At the PBE+D3(BJ) level, a sheet of InGaTe2 (P63mc) (1 layer) shows a cleaving energy of 0.30 J/m².